First-principles data

- tetragonal UCs3I6 (P42/m): r2SCAN+U absolute difference between majority- and minority-spin VBM energies 1.58 eV, spin splitting between the conduction band edges 0.44 eV